First-principles data

We ran PBE+D3(BJ) on Se2 Te2 Ti1 Zr1 (P2/m) (ε_biax = -1.6% in the (001) plane) and found that its longest Se bond length in the first coordination shell is 2.657 Å and its out-of-plane strain ε⊥ for the (001) orientation is 0.754 %. When Ge1 O8 Si3 (Fmm2) (at 12 GPa) is calculated with r2SCAN meta-GGA, the volume per atom is 16.8 Å^3/atom. We ran rev-vdW-DF2 on C1 N1 Nb1 Zr1 (R3m) (remark: doubtful: it includes the strain energy of another functional's geometry) and found that its formation energy is -1.25 eV atom⁻¹. We ran r2SCAN meta-GGA on ScInAl2O6 (P-3m1) and found that its hole conductivity effective mass (directional harmonic mean) is 1.596 m0. When Ba1 Ca1 O6 Ti2 (P4mm) is calculated with rigid-ion Morse (force field) (remark: doubtful: it relaxed to a cell whose proportions differ from the given one's by over 8%), the lowest zone-center optical phonon frequency (negative if imaginary) is 88.11 cm-1. We ran GGA-PBE on Ca1 Pb1 Te2 (P4/mmm) (ε_biax = +0.8% in the (001) plane) (remark: doubtful) and found that its hole conductivity effective mass (directional harmonic mean) is 0.185 m0. When P2 Si1 Sn1 (P3m1) is calculated with PET-OMat-S (machine-learned potential), the lowest zone-center optical phonon frequency (negative if imaginary) is 63.96 cm-1. When Ge5 Si1 Sn2 (Ama2) is calculated with DFT-LDA, the energy per atom referenced to the I-4 atomic arrangement is 20.99 meV/atom.